DFT results

With DFT (r2SCAN), we obtain for hydrogen interstitial in melt-quenched amorphous InGaZnO4 (3 K/ps) (charge -1, with H bonded to Zn at 1.76 Å, Zn at 1.88 Å, In at 2.09 Å, and 2.49 Å from the nearest O) (remark: a learned potential made the glass; this method's wavenumbers just missed their lab check) a maximum harmonic vibrational wavenumber of H of 1187 cm-1 and a Bader charge of the hydrogen atom of -0.46 e.